First-principles data

Q: What does DFT-r2SCAN give for LaFe9Ge4 (lanthanum iron germanide) (space group I4/mcm, tetragonal)?
A: The La-5d N(EF) per eV per La atom is 0.61, the La-4f N(EF) per eV per La atom is 0.11, the Fe-3d N(EF) per eV per Fe atom is 0.66, the Ge-4s N(EF) per eV per Ge atom is 0.027 and the Ge-4p N(EF) per eV per Ge atom is 0.29.

Task: estimate the DFT-r2SCAN result for BaFeN2 (space group C2/c).
Answer: B/G 2.65, vl 4.28 km/s, transverse elastic wave velocity vt 2.15 km/s, average sound velocity 2.41 km/s, ΘD 282 K and theoretical minimum κL 0.74 W m-1 K-1